Calculated properties

compound  space group  system  functional  result
SnTi₂PbO₆  Fm3̄m, #225  under 8 GPa  DFT-HSE06  calculated band gap E_g 2.22 eV
Cs₂GeCl₂At₂  I4/mmm, #139  at the lattice parameters of Cs₂SnCl₂At₂  TASK  m_h* (harmonic average over directions) 0.930 m₀
Bi₃AsS₂Te₄  R3m, #160  -  r²SCAN+D3(BJ)  average electron effective mass 0.22 m₀
LiLa2NbO6  R3  -  MACE-MPA-0 (machine-learned potential)  G_H 41.02 GPa; VRH Young's modulus 99.72 GPa; single-crystal elastic constant C11 162.4 GPa; single-crystal elastic constant C12 68.22 GPa; single-crystal elastic constant C13 22.03 GPa; single-crystal elastic constant C33 60.18 GPa